Computed values

We ran PBEsol+U on cubic perovskite BaTiO₃ and found that its average electron effective mass is 0.61 m_e. When BaTiO3 (phase not stated) is measured, the electron mass is 10 m_e (smallest effective mass, slightly oxygen-deficient).
When PdNiSi2 in Pmn21 is calculated with LDA, the density of states within about 0.2 eV of the Fermi energy is 0.266 states/eV per atom.